Simulation summary

compound; space group; system; method; theoretical band gap [eV]
GaVTe4; P2/m; -1.5% uniaxial strain along [001]; hybrid DFT (HSE06); 0.00